Simulation summary

SevenNet-l3i5 (machine-learned potential) predicts that Ba2CoGa (space group #160) (keeping the Ba2PtGa lattice) (remark: without LO-TO splitting) has a top optical phonon of 124 cm⁻¹. r²SCAN gives In4AlAs5 (space group #82) a volume of 27.2 Å³ per atom. GGA-PBEsol predicts that Ba2Pb2P2O (space group I4/mmm) has a volume of 27.2 Å³ per atom. vdW-DF2 gives Na2ThBr6 (space group #162) a volume of 35.2 Å³ per atom.